- CuMn5S8 [F-43m], neutral Cu interstitial, 28-atom cell: PBEsol maximum atomic displacement in the host lattice 2.209 Å
- tetragonal AlPt9Ta2 [P4/mmm, tetragonal], neutral C interstitial defect, 24-atom supercell: r2SCAN maximum atomic displacement in the host lattice 0.111 Å
- hexagonal FeBaO3, neutral native O interstitial, 30-atom supercell: r2SCAN maximum atomic displacement in the host lattice 0.217 Å
- triclinic Al2La3I2 [P-1, triclinic], neutral Al monovacancy (9-fold site), 28-atom supercell: r2SCAN maximum atomic displacement in the host lattice 0.171 Å
- orthorhombic AgCa2N [Cmcm, orthorhombic], neutral native Ag interstitial, 32-atom supercell: r2SCAN maximum atomic displacement in the host lattice 0.895 Å
- RbMgBiCl6 [P312], neutral Ar interstitial, 27-atom cell: r2SCAN maximum atomic displacement in the host lattice 0.699 Å
- orthorhombic Ni3Cs2S4 [Fmmm, orthorhombic], neutral native S interstitial, 36-atom supercell: HSE06 maximum atomic displacement in the host lattice 0.396 Å
- glaserite-type Mo2NaCs3O8, neutral He interstitial defect, 28-atom supercell: r2SCAN maximum atomic displacement in the host lattice 0.559 Å
- monoclinic Ag3RbSe2 [C2/m, monoclinic], neutral native Se interstitial, 36-atom supercell: r2SCAN maximum atomic displacement in the host lattice 1.741 Å
- trigonal Pt4SSe7 [P3m1, trigonal], neutral H interstitial defect, 36-atom supercell: r²SCAN+D3(BJ) maximum atomic displacement in the host lattice 0.399 Å
- rhombohedral Ag3Rb2FrAs2 [R-3m, rhombohedral], neutral F interstitial defect, 32-atom supercell: r2SCAN maximum atomic displacement in the host lattice 0.220 Å
- Ba2ZrSnO6 [Fm-3m], neutral Li interstitial, 40-atom cell: r2SCAN maximum atomic displacement in the host lattice 0.313 Å